| Formula | Symmetry | Functional | Result |
|---|---|---|---|
| MgPd2SrZn2 | P-3m1 | r2SCAN | formation energy -0.55 eV/atom |
| Mg2O8Se3 | C2/c | r2SCAN | elastic constant (C11) 77.8 GPa; elastic constant (C12) 21.0 GPa; elastic constant (C13) 22.9 GPa; elastic constant (C22) 91.2 GPa; elastic constant (C23) 14.4 GPa; elastic constant (C33) 94.9 GPa |
| BaFeN3 | C2/m | r2SCAN | volume 18.8 Å³/atom |
| AsBa3Sb | P2_1/c | r²SCAN+rVV10 | elastic constant (C44) 19.5 GPa; elastic constant (C55) 8.8 GPa; elastic constant (C66) 14.9 GPa; elastic constant (C15) -2.1 GPa; elastic constant (C25) -0.7 GPa; elastic constant (C35) -7.0 GPa |